Calculated properties

| Compound | Symmetry | Method | Mean atomic volume [A^3/atom] |
|---|---|---|---|
| Mg3ScO3N | P4/mmm | HSE | 9.9 |